hydroxylated monoclinic ZrO2(-111) surface (4.5 bridging OH/nm²), surface Zr atom (bonded to 6 O, and to Se of the adsorbate; 1.7 Å below the adsorbate-free surface's top heavy atom) beside reacted H2Se (split into HSe (on Zr) and H (on O)), coverage 0.75 × 10¹⁴ cm⁻² / HSE06 ΔSCF on r2SCAN+rVV10 geometries (remark: its lab check passed, but had no case like this; its calibration, in a metal, may not carry over; other products may be lower; less sure for a transition metal in a compound) / Zr 3d5/2 core ionization energy (relative to the vacuum level of the surface with no adsorbate, calibrated using one experimental peak) 185.99 eV
a-Ta2O5 (4.7 OH/nm²), O atom (bonded to H and C, and to Ta of the surface) of intact adsorbed MeOH, coverage 0.79 × 10¹⁴ cm⁻² / r2SCAN ΔSCF on r2SCAN+rVV10 geometries (remark: its lab check passed, but had no case like this; one small patch, and a learned potential made the glass; the surface is metastable, as it has a lower form) / O 1s core ionization energy (relative to the vacuum level of the surface with no adsorbate, calibrated using one experimental peak) 538.80 eV / XPS chemical shift of O 1s from the substrate component 3.57 eV / initial-state term of ΔEB(O 1s) relative to the substrate line 1.75 eV / final-state component of the O 1s CLS (referenced to the substrate line) 1.82 eV
GaN, pair made of Ga-site Sc and a native N interstitial (Sc_Ga–N_i), net spin moment: 2 μB for charge +1, 1 μB for charge 0 / HSE06 + one-dimensional multiphonon theory (remark: from an extrapolated curve; such values missed their lab check badly, and real capture can be far faster) / direct nonradiative multiphonon hole capture cross section at T = 300 K, initial charge state 0 4e-15 cm² / direct nonradiative multiphonon hole capture cross section at T = 150 K, initial charge state 0 4.5e-15 cm² / direct nonradiative multiphonon hole capture cross section at T = 450 K, initial charge state 0 4e-15 cm² / nonradiative hole capture coefficient at 300 K, direct multiphonon emission, for a centre initially in charge state 0 4e-08 cm³/s / activation energy of the hole capture cross section near 300 K for charge state 0 0.00 eV
alpha-quartz SiO2 (P3_221), pair made of Si-site Ge and O-site S (Ge_Si–S_O), charge -1, spin 1/2, about C1 symmetry, nucleus: Ge with 3 O at 1.81 to 1.84 Å and 1 S at 2.39 Å, part of the defect and with the most spin / HSE06 (remark: a lower, rearranged state exists; the sign means little, as η is near 1) / CQ(⁷³Ge) 39.2 MHz / asymmetry parameter η 0.90
BiSbTe3 (P2/m), Sb-site Mg (Mg_Sb), atomically ordered alloy / DD-RSH-CAM + a hydrogenic model with r2SCAN's band mass (remark: an unsure finite-size correction; spin-orbit coupling matters here, and is left out; this method missed its lab check) / acceptor ionization energy (0/−1) 0.00 eV / transition level ε(0/−1) measured down from the CBM 0.47 eV
GaP, Au interstitial defect (Au_i), at the energy minimum of the migration path / HSE06 (remark: a rival form or path lies close; not checked against measurements) / lowest principal value of the force dipole tensor at defect charge q = -1, Fermi level at the top of the valence band (positive when it dilates the crystal) 10.0 eV / intermediate principal value of the elastic dipole tensor (positive = expansive) for charge state -1, Fermi level at the VBM 10.5 eV / P_max(q = -1, EF = E_VBM), largest eigenvalue of the elastic dipole tensor (positive = expansion) 17.4 eV
gaseous ReI, name: rhenium monoiodide / binary-encounter-Bethe (BEB) theory on G0W0 levels//ωB97X-D3(BJ) (remark: not checked against measurements; a ground state's spin is unsure) / σ_ion (total, electron impact, 8 eV) 0.0600 Å² / σ_ion (total, electron impact, 10 eV) 0.657 Å² / σ_ion (total, electron impact, 12 eV) 2.05 Å² / σ_ion (total, electron impact, 15 eV) 4.48 Å² / σ_ion (total, electron impact, 20 eV) 7.40 Å² / σ_ion (total, electron impact, 30 eV) 10.6 Å²
N on O's site with added H near the interface of amorphous Al2O3 on β-Ga2O3(-201), interface 1, 3.3 Å deep in β-Ga2O3 / TASK (remark: one site in one model; a metastable level in HSE06; the passivant doesn't stay bonded at the defect; includes a wider rearrangement of the stack; an unsure charge correction; its depth differs with its charge; the same calculation in HSE06 missed its lab check) / ε(+5/+4) − E_VBM(β-Ga2O3) 0.15 eV
Mo (Im-3m), randomly placed Cr atoms on Mo sites, 25.0 per 100 lattice sites, begun with parallel moments / LDA on PBEsol geometries (remark: from only two cells) / density of states at the Fermi level 0.65 states/(eV atom)
NbCl5* → NbCl4* + Cl* over Si-terminated NbSi2(10-12) in the presence of 6.5 CH3 per nm², supercell area of 1.53 nm² / optB88-vdW//rev-vdW-DF2 (remark: the same calculation in rev-vdW-DF2 missed its lab check on clean surfaces' barriers; the surface itself rearranges; the layer rearranges into a higher form than its reference, and a lower one may exist; may include a further rebuilding of the surface; getting through the layer probably has a higher barrier) / transition-state level on the energy profile, with the gas-phase reactant as zero 0.09 eV
alpha-CaF2, Ca-site Re (Re_Ca) / HSE06 (remark: spin-orbit coupling matters here, and is left out; less sure for a partly filled d or f shell; the carriers may be the host's own; a charge may not be stable; the host's gap may be too narrow) / transition level ε(+4/+3) measured from the VBM 0.92 eV / transition level ε(+4/+3) measured down from the CBM 8.53 eV
the reaction cyclo[C(CH2CH3)(O)CHCHCHCH]* → (EtCp)* + O* on Ir(100) / RPBE//rev-vdW-DF2 (remark: not checked against measurements) / reaction energy relative to isolated adsorbed species, without coadsorbate interactions -0.72 eV
NiAl (Pm-3m), randomly distributed substitutional Sn on Al sites, 6.1 defects per 100 lattice sites, i.e. 12% of the Al sublattice, static lattice, directionally averaged / LDA + Kubo-Greenwood on PBEsol geometries / electrical resistivity in the T → 0 limit 4.5 μΩ-cm / residual electrical resistivity normalized by defect concentration 0.73 μΩ cm per % of sites
Ni(CH2CHCH2)2/Si-covered δ-Ni2Si(100) (b < a < c, Ni-terminated, 13.4 Si/nm²), supercell area of 1.05 nm² / RPBE//rev-vdW-DF2 (remark: the same calculation in rev-vdW-DF2 missed its lab check on clean surfaces; the surface itself rearranges) / binding energy to the surface (negative if bound) -1.82 eV
beta-Ga2O3, pair made of O-site S and a Ga vacancy (S_O–V_Ga), Ga site: 4-fold O coordination, mean distance 1.84 Å, O site: 3-fold Ga coordination, mean distance 1.91 Å, net moment 1 μB (q = -2) and 0 μB (q = -3) / HISS (remark: one charge is never the lowest (negative U); such barriers missed their lab check, and real ones can be far lower) / classical e⁻ capture barrier (CCD curve crossing, q_initial = -2) 0.12 eV / Eb (Marcus), electron capture, q = -2 0.12 eV
unsupported (10-10) nanosheet of 6 cation layers taken from the wurtzite polymorph of GaN (P6_3mc), bare 2×1 supercell of 33 Å² with 1 Sc substituting for Ga, dopants in the surface cation layer / one-shot HSE06 on r2SCAN+rVV10 orbitals and geometries (remark: not checked against measurements) / solution energy (taking up rock-salt ScN and giving off wurtzite GaN) 0.703 eV per Sc
gaseous Ti(CH3CH(CH3)O)3Cl / ωB97X-D3(BJ) / magnitude of the dipole moment 4.19 D
HfZrO4 (Pc), pair made of Zr-site Al and Hf-site Y (Al_Zr–Y_Hf), polar orthorhombic phase, Hf and Zr in alternate (001) planes, charge -1, spin 1/2, about C1 symmetry, nucleus: Zr with 7 O at 2.03 to 2.31 Å, 4.67 Å from the atom with the most spin / PBEsol on HSE06 geometries (remark: this charge is never the stable one; the isotropic part is numerically unsure by about 3 MHz; the isotropic part lacks core polarization) / ⁹¹Zr isotropic hyperfine coupling constant -2.76 MHz
the gas-phase dissociative ionization e⁻ + Sc(NEtMe)2(OH) → Sc(NEtMe)(OH) + NEtMe⁺ (rearranged) + 2 e⁻ / ωB97M-V//ωB97X-D3(BJ) (remark: not checked against measurements) / minimum energy thermochemically required for the reaction at 0 K 8.90 eV
a single Pd adatom on Os(0001) / PBEsol (remark: the same calculation in r2SCAN+rVV10 missed its lab check on metal adatoms) / E_ads (vs. isolated atom, negative = bound) -4.404 eV
a-In-Zn-O (cation ratio In:Zn = 2:1), H atom (of a hydroxyl; nearest O at 0.986 and 1.83 Å; its O has In at 2.21 Å (which has 6 O), In at 2.23 Å (5 O)) at an O vacancy holding two H (charge +2; as one H on metal and a hydroxyl; the missing O was bonded to 4 In; nearest metals In at 1.9 Å, In at 2.0 Å, In at 2.4 Å, In at 2.6 Å and In at 3.3 Å) / LAK on r2SCAN geometries (remark: such values missed their lab check, which had only other elements; a learned potential made the glass; includes a lasting rearrangement of the glass) / ²H quadrupolar coupling constant (C_Q) 0.229 MHz / electric field gradient asymmetry parameter 0.09
a-Si3N4 with 4.3 NH2/nm² and 4.3 NH/nm², etch step (*N)2SiF2 + HF(g) → (*N)SiF3 + *NH (HF breaking the Si-N back bond; once the site has reacted with 1 HF), at the silicon atom that originally has 1.59 and 1.60 Å Si-F bonds and 1.72 and 1.73 Å Si-N bonds, losing the 1.72 Å bond, 1.16 nm² per cell / r2SCAN+rVV10 (remark: its edge-sharing tetrahedra may be unusually reactive; one patch of a glass that a learned potential made; one site of one small amorphous model; the surface is metastable, as it has a lower form) / out-of-plane dipole change per cell with the reaction products still adsorbed (relative to the surface before reaction, positive outwards) -0.06 e Å
vitreous TiSi2O6, reaction Si-O + H2O → Si-OH + H-O of one molecule with one Si-O bond, single site picked for low TS energy, d(Si–O) = 1.61 Å, attacked Si coordination 4 O, leaving O coordination 1 Si + 2 Ti, angles to the bond at that O = 111°, 138° / transition-state theory on r2SCAN+rVV10 (remark: not checked against measurements; a learned potential made the glass; other bonds change too; the search is unsure in glasses with a metal; includes the molecule's move from another atom, where it may react more easily; the attacked bond doesn't fully break; no tunnelling or back reaction) / log₁₀ of the elementary-step rate constant in s⁻¹ once the molecule has reached the bond, at 400 °C 6.1 / log₁₀ of the elementary-step rate constant in s⁻¹ once the molecule has reached the bond, at 900 °C 9.1
Si(001)-(2×1) surface terminated with hydrogen except at the reaction site, band of the bend of GeH bonded to Ge and two Si (4 modes per cell) at the reacting site after the step Cl* + H* → HCl(g) (with one atom from each of two neighbouring top atoms that aren't dimerised (GeH-Cl and GeH-H); each site atom also has an outer H), 2.4 nm² surface cell / rev-vdW-DF2 (remark: not checked against measurements; the product may have lower forms) / per-cell infrared absorption intensity for light polarized normal to the surface 0.2 km/mol